Calculated properties

- non-crystalline In–Ga–Zn oxide with [In]:[Ga]:[Zn] = 2:1:2, O atom (neighbours Ga at 1.88 Å (which has 3 O), In at 2.17 Å (5 O), In at 2.18 Å (6 O), Zn at 2.44 Å (6 O); 3.19 Å from the defect) at an O vacancy holding one H (charge 0; as H on metal; the missing O was bonded to 3 In and 1 Ga; nearest metals Ga at 1.8 Å, In at 2.4 Å, In at 2.5 Å, In at 2.6 Å and Ga at 3.4 Å): LAK on r²SCAN geometries (remark: not checked against measurements; a learned potential made the glass; it may ionize in a larger cell; this form is never the stable one in HSE06) isotropic ¹⁷O hyperfine coupling -52.8 MHz, principal ¹⁷O hyperfine value (smallest in size) -41.7 MHz, principal ¹⁷O hyperfine value (middle in size) -41.9 MHz, principal ¹⁷O hyperfine value (largest in size) -74.9 MHz
- non-crystalline In–Ga–Zn oxide with [In]:[Ga]:[Zn] = 3:1:2, O atom (neighbours In at 2.11 Å (which has 4 O), In at 2.19 Å (6 O), In at 2.22 Å (6 O), In at 2.35 Å (6 O); 2.61 Å from the defect) at an O vacancy (charge +1; the missing O was bonded to 2 In and 1 Ga; nearest metals Ga at 1.7 Å, In at 2.2 Å, In at 2.4 Å, Ga at 3.2 Å and Zn at 3.4 Å): LAK on r²SCAN geometries (remark: not checked against measurements; a learned potential made the glass; it may ionize in a larger cell; this form is never the stable one in HSE06) isotropic ¹⁷O hyperfine coupling -82.0 MHz, principal ¹⁷O hyperfine value (smallest in size) -66.0 MHz, principal ¹⁷O hyperfine value (middle in size) -67.0 MHz, principal ¹⁷O hyperfine value (largest in size) -114 MHz
- amorphous phase of InGaZnO₄ (270 K/ps quench), O atom (neighbours Zn at 1.91 Å (which has 3 O), Zn at 1.93 Å (4 O), Zn at 2.07 Å (4 O), In at 2.24 Å (5 O); 2.7 Å from the defect) at an O vacancy (charge +1; the missing O was bonded to 2 In, 1 Ga and 1 Zn; nearest metals Ga at 1.9 Å, Zn at 2.0 Å, In at 2.2 Å, In at 2.3 Å and Ga at 3.7 Å): HSE06 on r²SCAN geometries (remark: not checked against measurements; a learned potential made the glass; it may ionize in a larger cell; this form is never the stable one in HSE06) isotropic ¹⁷O hyperfine coupling -75.9 MHz, principal ¹⁷O hyperfine value (smallest in size) -70.4 MHz, principal ¹⁷O hyperfine value (middle in size) -71.0 MHz, principal ¹⁷O hyperfine value (largest in size) -86.2 MHz
- glassy Ga₂O₃, O atom (neighbours Ga at 1.86 Å (which has 4 O), Ga at 1.89 Å (4 O), Ga at 1.93 Å (4 O); 1.45 Å from the defect) at an O vacancy (charge +1; the missing O was bonded to 3 Ga; nearest metals Ga at 1.7 Å, Ga at 1.8 Å, Ga at 2.1 Å, Ga at 3.1 Å and Ga at 3.1 Å): HSE06 on r²SCAN geometries (remark: not checked against measurements; a learned potential made the glass; this form is never the stable one in HSE06) isotropic ¹⁷O hyperfine coupling -156 MHz, principal ¹⁷O hyperfine value (smallest in size) -143 MHz, principal ¹⁷O hyperfine value (middle in size) -143 MHz, principal ¹⁷O hyperfine value (largest in size) -183 MHz
- non-crystalline In–Ga–Zn oxide with [In]:[Ga]:[Zn] = 2:1:3, O atom (neighbours Zn at 1.99 Å (which has 4 O), In at 2.17 Å (5 O), In at 2.17 Å (6 O), In at 2.22 Å (4 O); 2.69 Å from the defect) at an O vacancy holding one H (charge 0; as H on metal; the missing O was bonded to 3 In and 1 Zn; nearest metals In at 2.0 Å, In at 2.1 Å, Zn at 2.4 Å, Zn at 3.2 Å and Zn at 3.2 Å): r2SCAN (remark: not checked against measurements; a learned potential made the glass; it may ionize in a larger cell; this form is never the stable one in HSE06) isotropic ¹⁷O hyperfine coupling -92.0 MHz, principal ¹⁷O hyperfine value (smallest in size) -81.0 MHz, principal ¹⁷O hyperfine value (middle in size) -81.0 MHz, principal ¹⁷O hyperfine value (largest in size) -114 MHz
- amorphous In-Ga-Zn oxide (In:Ga:Zn = 1:4:1), O atom (neighbours Ga at 1.81 Å (which has 3 O), Ga at 1.88 Å (4 O), In at 2.19 Å (5 O); 2.78 Å from the defect) at an O vacancy (charge +1; the missing O was bonded to 3 Ga; nearest metals Ga at 1.7 Å, Ga at 2.1 Å, Ga at 2.4 Å, Ga at 3.4 Å and In at 3.6 Å): HSE06 on r²SCAN geometries (remark: not checked against measurements; a learned potential made the glass; this form is never the stable one in HSE06) isotropic ¹⁷O hyperfine coupling -43.0 MHz, principal ¹⁷O hyperfine value (smallest in size) -29.4 MHz, principal ¹⁷O hyperfine value (middle in size) -30.0 MHz, principal ¹⁷O hyperfine value (largest in size) -69.4 MHz
- non-crystalline In–Ga–Zn oxide with [In]:[Ga]:[Zn] = 2:3:1, O atom (neighbours Ga at 1.84 Å (which has 3 O), In at 2.09 Å (5 O), In at 2.15 Å (6 O); 3.53 Å from the defect) at an O vacancy holding one H (charge 0; as H on metal; the missing O was bonded to 1 In and 2 Ga; nearest metals Ga at 1.9 Å, In at 1.9 Å, Ga at 2.1 Å, Ga at 3.1 Å and Ga at 3.6 Å): r2SCAN (remark: not checked against measurements; a learned potential made the glass; this form is never the stable one in HSE06) isotropic ¹⁷O hyperfine coupling -39.8 MHz, principal ¹⁷O hyperfine value (smallest in size) -28.1 MHz, principal ¹⁷O hyperfine value (middle in size) -28.5 MHz, principal ¹⁷O hyperfine value (largest in size) -62.8 MHz
- amorphous In-Zn oxide (In:Zn = 2:1), O atom (neighbours Zn at 1.98 Å (which has 5 O), Zn at 2.02 Å (4 O), In at 2.14 Å (5 O); 2.31 Å from the defect) at interstitial H (charge 0; as H on metal; nearest metals Zn at 1.7 Å, Zn at 2.4 Å, In at 2.8 Å, In at 3.1 Å and Zn at 3.2 Å): HSE06 on r²SCAN geometries (remark: a learned potential made the glass; the structure isn't a minimum in HSE06; this form is never the stable one in HSE06) isotropic ¹⁷O hyperfine coupling -52.0 MHz, principal ¹⁷O hyperfine value (smallest in size) -25.0 MHz, principal ¹⁷O hyperfine value (middle in size) -25.0 MHz, principal ¹⁷O hyperfine value (largest in size) -107 MHz
- non-crystalline In–Ga–Zn oxide with [In]:[Ga]:[Zn] = 4:1:1, O atom (neighbours In at 2.11 Å (which has 4 O), In at 2.14 Å (5 O), In at 2.29 Å (6 O), In at 2.37 Å (6 O); 2.54 Å from the defect) at an O vacancy (charge +1; the missing O was bonded to 4 In; nearest metals In at 2.2 Å, In at 2.3 Å, In at 2.5 Å, In at 2.7 Å and Ga at 3.3 Å): r2SCAN (remark: not checked against measurements; a learned potential made the glass; it may ionize in a larger cell; this form is never the stable one in HSE06) isotropic ¹⁷O hyperfine coupling -61.5 MHz, principal ¹⁷O hyperfine value (smallest in size) -52.0 MHz, principal ¹⁷O hyperfine value (middle in size) -52.5 MHz, principal ¹⁷O hyperfine value (largest in size) -80.2 MHz
- glassy In₂O₃, O atom (neighbours In at 2.12 Å (which has 5 O), In at 2.22 Å (5 O), In at 2.24 Å (5 O), In at 2.50 Å (6 O); 3.56 Å from the defect) at an O vacancy holding one H (charge 0; as H on metal; the missing O was bonded to 3 In; nearest metals In at 2.1 Å, In at 2.5 Å, In at 2.5 Å, In at 3.3 Å and In at 3.6 Å): HSE06 on r²SCAN geometries (remark: not checked against measurements; a learned potential made the glass; it may ionize in a larger cell; this form is never the stable one in HSE06) isotropic ¹⁷O hyperfine coupling -43.2 MHz, principal ¹⁷O hyperfine value (smallest in size) -33.8 MHz, principal ¹⁷O hyperfine value (middle in size) -34.3 MHz, principal ¹⁷O hyperfine value (largest in size) -61.4 MHz
- amorphous gallium zinc oxide with an atomic Ga:Zn ratio of 1:5, O atom (neighbours Ga at 1.85 Å (which has 4 O), Ga at 1.89 Å (4 O), Ga at 1.97 Å (3 O); 3.5 Å from the defect) at an O vacancy holding one H (charge 0; as H on metal; the missing O was bonded to 1 Ga and 3 Zn; nearest metals Ga at 1.6 Å, Zn at 2.0 Å, Zn at 2.1 Å, Zn at 2.8 Å and Ga at 3.2 Å): LAK on r²SCAN geometries (remark: not checked against measurements; a learned potential made the glass; this form is never the stable one in HSE06) isotropic ¹⁷O hyperfine coupling -57.0 MHz, principal ¹⁷O hyperfine value (smallest in size) -49.9 MHz, principal ¹⁷O hyperfine value (middle in size) -50.0 MHz, principal ¹⁷O hyperfine value (largest in size) -71.1 MHz
- amorphous In-Zn oxide (In:Zn = 1:3), O atom (neighbours Zn at 2.06 Å (which has 4 O), In at 2.11 Å (5 O), In at 2.25 Å (6 O), In at 2.33 Å (6 O), Zn at 2.50 Å (5 O); H at 2.30 Å; 2.3 Å from the defect) at interstitial H (charge 0; as H on metal; nearest metals Zn at 1.7 Å, Zn at 1.8 Å, Zn at 2.8 Å, Zn at 2.9 Å and In at 2.9 Å): r2SCAN (remark: a learned potential made the glass; the structure isn't a minimum in HSE06; this form is never the stable one in HSE06) isotropic ¹⁷O hyperfine coupling -39.7 MHz, principal ¹⁷O hyperfine value (smallest in size) -22.6 MHz, principal ¹⁷O hyperfine value (middle in size) -22.6 MHz, principal ¹⁷O hyperfine value (largest in size) -73.9 MHz
- amorphous gallium zinc oxide with an atomic Ga:Zn ratio of 5:1, O atom (neighbours Ga at 1.86 Å (which has 4 O), Ga at 1.98 Å (5 O), Ga at 2.04 Å (5 O), Ga at 2.28 Å (4 O); 4.73 Å from the defect) at an O vacancy (charge +1; the missing O was bonded to 2 Ga and 1 Zn; nearest metals Ga at 1.7 Å, Ga at 2.5 Å, Zn at 2.8 Å, Ga at 3.4 Å and Ga at 3.6 Å): LAK on r²SCAN geometries (remark: not checked against measurements; a learned potential made the glass; it may ionize in a larger cell; this form is never the stable one in HSE06) isotropic ¹⁷O hyperfine coupling -89.0 MHz, principal ¹⁷O hyperfine value (smallest in size) -81.0 MHz, principal ¹⁷O hyperfine value (middle in size) -81.0 MHz, principal ¹⁷O hyperfine value (largest in size) -107 MHz
- amorphous indium gallium oxide with an atomic In:Ga ratio of 1:2, O atom (neighbours Ga at 1.81 Å (which has 3 O), Ga at 1.98 Å (6 O), In at 2.02 Å (6 O); 3.26 Å from the defect) at an O vacancy (charge +1; the missing O was bonded to 2 In and 1 Ga; nearest metals Ga at 1.9 Å, In at 2.1 Å, In at 2.7 Å, Ga at 3.5 Å and Ga at 3.5 Å): HSE06 on r²SCAN geometries (remark: not checked against measurements; a learned potential made the glass; this form is never the stable one in HSE06) isotropic ¹⁷O hyperfine coupling -22.3 MHz, principal ¹⁷O hyperfine value (smallest in size) -10.6 MHz, principal ¹⁷O hyperfine value (middle in size) -11.1 MHz, principal ¹⁷O hyperfine value (largest in size) -45.2 MHz
- amorphous indium zinc oxide with an atomic In:Zn ratio of 5:1, O atom (neighbours In at 2.10 Å (which has 5 O), In at 2.12 Å (5 O), In at 2.15 Å (6 O); 2.96 Å from the defect) at an O vacancy (charge +1; the missing O was bonded to 3 In; nearest metals In at 1.9 Å, In at 2.0 Å, In at 2.1 Å, In at 3.5 Å and In at 3.8 Å): LAK on r²SCAN geometries (remark: not checked against measurements; a learned potential made the glass; it may ionize in a larger cell; this form is never the stable one in HSE06) isotropic ¹⁷O hyperfine coupling -38.8 MHz, principal ¹⁷O hyperfine value (smallest in size) -30.2 MHz, principal ¹⁷O hyperfine value (middle in size) -30.6 MHz, principal ¹⁷O hyperfine value (largest in size) -55.7 MHz
- non-crystalline In–Ga–Zn oxide with [In]:[Ga]:[Zn] = 1:3:6, O atom (neighbours Zn at 1.90 Å (which has 3 O), Zn at 1.93 Å (3 O), Zn at 1.99 Å (4 O), Zn at 2.08 Å (4 O); H at 2.29 Å; 1.85 Å from the defect) at an O vacancy holding one H (charge 0; as H on metal; the missing O was bonded to 1 Ga and 3 Zn; nearest metals Zn at 1.6 Å, Zn at 1.7 Å, Zn at 1.8 Å, Zn at 3.5 Å and Zn at 3.5 Å): HSE06 on r²SCAN geometries (remark: not checked against measurements; a learned potential made the glass; this form is never the stable one in HSE06) isotropic ¹⁷O hyperfine coupling -43.6 MHz, principal ¹⁷O hyperfine value (smallest in size) -23.6 MHz, principal ¹⁷O hyperfine value (middle in size) -23.9 MHz, principal ¹⁷O hyperfine value (largest in size) -83.2 MHz
- amorphous indium gallium oxide with an atomic In:Ga ratio of 2:1, O atom (neighbours Ga at 1.81 Å (which has 3 O), Ga at 2.08 Å (5 O), In at 2.28 Å (6 O), In at 2.62 Å (6 O); 2.88 Å from the defect) at an O vacancy (charge +1; the missing O was bonded to 2 In and 1 Ga; nearest metals Ga at 1.8 Å, In at 2.2 Å, In at 2.6 Å, In at 3.2 Å and In at 3.4 Å): LAK on r²SCAN geometries (remark: not checked against measurements; a learned potential made the glass; it may ionize in a larger cell; this form is never the stable one in HSE06) isotropic ¹⁷O hyperfine coupling -41.6 MHz, principal ¹⁷O hyperfine value (smallest in size) -30.6 MHz, principal ¹⁷O hyperfine value (middle in size) -31.0 MHz, principal ¹⁷O hyperfine value (largest in size) -63.2 MHz
- non-crystalline In–Ga–Zn oxide with [In]:[Ga]:[Zn] = 1:3:2, O atom (neighbours Ga at 1.82 Å (which has 3 O), Ga at 1.88 Å (5 O), Zn at 2.22 Å (5 O); 3.01 Å from the defect) at an O vacancy (charge +1; the missing O was bonded to 1 In and 2 Ga; nearest metals Ga at 1.8 Å, Ga at 1.9 Å, In at 2.7 Å, Zn at 3.4 Å and In at 3.5 Å): r2SCAN (remark: not checked against measurements; a learned potential made the glass; this form is never the stable one in HSE06) isotropic ¹⁷O hyperfine coupling -57.7 MHz, principal ¹⁷O hyperfine value (smallest in size) -45.3 MHz, principal ¹⁷O hyperfine value (middle in size) -45.7 MHz, principal ¹⁷O hyperfine value (largest in size) -82.0 MHz
- amorphous gallium zinc oxide with an atomic Ga:Zn ratio of 1:1, O atom (neighbours Ga at 1.86 Å (which has 3 O), Zn at 1.90 Å (4 O), Zn at 1.94 Å (5 O); 2.87 Å from the defect) at an O vacancy (charge +1; the missing O was bonded to 2 Ga and 1 Zn; nearest metals Ga at 1.6 Å, Zn at 2.6 Å, Ga at 2.7 Å, Ga at 3.1 Å and Zn at 3.2 Å): HSE06 on r²SCAN geometries (remark: not checked against measurements; a learned potential made the glass; this form is never the stable one in HSE06) isotropic ¹⁷O hyperfine coupling -66.4 MHz, principal ¹⁷O hyperfine value (smallest in size) -54.6 MHz, principal ¹⁷O hyperfine value (middle in size) -55.1 MHz, principal ¹⁷O hyperfine value (largest in size) -89.4 MHz
- non-crystalline In–Ga–Zn oxide with [In]:[Ga]:[Zn] = 1:1:2, O atom (neighbours Ga at 1.86 Å (which has 4 O), Zn at 1.96 Å (4 O), In at 2.15 Å (3 O); 4.35 Å from the defect) at an O vacancy holding one H (charge 0; as H on metal; the missing O was bonded to 1 In, 1 Ga and 2 Zn; nearest metals Ga at 1.8 Å, Zn at 2.3 Å, In at 2.5 Å, Zn at 2.5 Å and Ga at 3.4 Å): HSE06 on r²SCAN geometries (remark: not checked against measurements; a learned potential made the glass; this form is never the stable one in HSE06) isotropic ¹⁷O hyperfine coupling -47.3 MHz, principal ¹⁷O hyperfine value (smallest in size) -34.5 MHz, principal ¹⁷O hyperfine value (middle in size) -34.9 MHz, principal ¹⁷O hyperfine value (largest in size) -72.5 MHz
- non-crystalline In–Ga–Zn oxide with [In]:[Ga]:[Zn] = 1:2:1, O atom (neighbours Ga at 1.94 Å (which has 5 O), Ga at 1.97 Å (4 O), Zn at 2.09 Å (3 O), In at 2.20 Å (5 O); 2.48 Å from the defect) at an O vacancy (charge +1; the missing O was bonded to 1 Ga and 3 Zn; nearest metals Zn at 1.8 Å, Zn at 1.8 Å, Zn at 2.1 Å, Ga at 2.7 Å and In at 3.5 Å): HSE06 on r²SCAN geometries (remark: not checked against measurements; a learned potential made the glass; it may ionize in a larger cell; this form is never the stable one in HSE06) isotropic ¹⁷O hyperfine coupling -44.5 MHz, principal ¹⁷O hyperfine value (smallest in size) -39.2 MHz, principal ¹⁷O hyperfine value (middle in size) -39.3 MHz, principal ¹⁷O hyperfine value (largest in size) -55.0 MHz
- amorphous In-Zn oxide (In:Zn = 1:2), O atom (neighbours Zn at 1.91 Å (which has 4 O), Zn at 2.00 Å (4 O), In at 2.15 Å (5 O), In at 2.27 Å (4 O); 2.49 Å from the defect) at an O vacancy holding one H (charge 0; as H on metal; the missing O was bonded to 1 In and 3 Zn; nearest metals In at 1.9 Å, Zn at 1.9 Å, In at 2.4 Å, In at 2.6 Å and Zn at 3.2 Å): HSE06 on r²SCAN geometries (remark: not checked against measurements; a learned potential made the glass; it may ionize in a larger cell; this form is never the stable one in HSE06) isotropic ¹⁷O hyperfine coupling -70.6 MHz, principal ¹⁷O hyperfine value (smallest in size) -56.1 MHz, principal ¹⁷O hyperfine value (middle in size) -56.3 MHz, principal ¹⁷O hyperfine value (largest in size) -99.3 MHz
- amorphous In-Ga-Zn oxide (In:Ga:Zn = 3:2:1), O atom (neighbours In at 2.11 Å (which has 6 O), In at 2.15 Å (5 O), In at 2.19 Å (6 O), Zn at 2.20 Å (5 O); 3.28 Å from the defect) at an O vacancy (charge +1; the missing O was bonded to 2 In and 2 Ga; nearest metals In at 2.1 Å, Ga at 2.3 Å, In at 2.3 Å, Ga at 2.4 Å and In at 3.0 Å): HSE06 on r²SCAN geometries (remark: not checked against measurements; a learned potential made the glass; it may ionize in a larger cell; this form is never the stable one in HSE06) isotropic ¹⁷O hyperfine coupling -79.2 MHz, principal ¹⁷O hyperfine value (smallest in size) -71.7 MHz, principal ¹⁷O hyperfine value (middle in size) -72.1 MHz, principal ¹⁷O hyperfine value (largest in size) -93.8 MHz
- non-crystalline In–Ga–Zn oxide with [In]:[Ga]:[Zn] = 1:1:4, O atom (neighbours Ga at 1.86 Å (which has 4 O), Zn at 1.96 Å (3 O), In at 2.09 Å (5 O); 2.67 Å from the defect) at an O vacancy (charge +1; the missing O was bonded to 1 In and 2 Zn; nearest metals Zn at 1.6 Å, Zn at 1.7 Å, Zn at 2.7 Å, In at 3.0 Å and In at 3.1 Å): LAK on r²SCAN geometries (remark: not checked against measurements; a learned potential made the glass; it may ionize in a larger cell; this form is never the stable one in HSE06) isotropic ¹⁷O hyperfine coupling -31.8 MHz, principal ¹⁷O hyperfine value (smallest in size) -23.9 MHz, principal ¹⁷O hyperfine value (middle in size) -24.3 MHz, principal ¹⁷O hyperfine value (largest in size) -47.2 MHz
- amorphous In-Ga-Zn oxide (In:Ga:Zn = 5:1:6), O atom (neighbours Zn at 1.98 Å (which has 4 O), Zn at 1.99 Å (5 O), Zn at 2.04 Å (4 O), In at 2.20 Å (5 O); 2.46 Å from the defect) at interstitial H (charge 0; as H on metal; nearest metals Zn at 1.7 Å, In at 2.5 Å, Zn at 3.1 Å, In at 3.1 Å and In at 3.3 Å): HSE06 on r²SCAN geometries (remark: a learned potential made the glass; the structure isn't a minimum in HSE06; this form is never the stable one in HSE06) isotropic ¹⁷O hyperfine coupling -36.2 MHz, principal ¹⁷O hyperfine value (smallest in size) -17.3 MHz, principal ¹⁷O hyperfine value (middle in size) -17.6 MHz, principal ¹⁷O hyperfine value (largest in size) -73.8 MHz
- amorphous indium gallium oxide with an atomic In:Ga ratio of 1:5, O atom (neighbours Ga at 1.86 Å (which has 4 O), Ga at 1.93 Å (5 O), In at 2.04 Å (5 O); 2.59 Å from the defect) at interstitial H (charge 0; as unbonded H; nearest metals Ga at 2.2 Å, Ga at 2.9 Å, Ga at 3.0 Å, Ga at 3.1 Å and Ga at 3.1 Å): LAK on r²SCAN geometries (remark: a learned potential made the glass; this form is never the stable one in HSE06) isotropic ¹⁷O hyperfine coupling -9.7 MHz, principal ¹⁷O hyperfine value (smallest in size) -3.2 MHz, principal ¹⁷O hyperfine value (middle in size) -3.6 MHz, principal ¹⁷O hyperfine value (largest in size) -22.3 MHz
- amorphous gallium zinc oxide with an atomic Ga:Zn ratio of 2:1, O atom (neighbours Ga at 1.82 Å (which has 3 O), Zn at 1.89 Å (4 O), Ga at 1.95 Å (5 O); 3.1 Å from the defect) at an O vacancy holding one H (charge 0; as H on metal; the missing O was bonded to 3 Ga; nearest metals Ga at 1.7 Å, Ga at 1.7 Å, Ga at 2.0 Å, Ga at 3.3 Å and Zn at 3.4 Å): LAK on r²SCAN geometries (remark: not checked against measurements; a learned potential made the glass; this form is never the stable one in HSE06) isotropic ¹⁷O hyperfine coupling -65.1 MHz, principal ¹⁷O hyperfine value (smallest in size) -49.8 MHz, principal ¹⁷O hyperfine value (middle in size) -50.3 MHz, principal ¹⁷O hyperfine value (largest in size) -95.3 MHz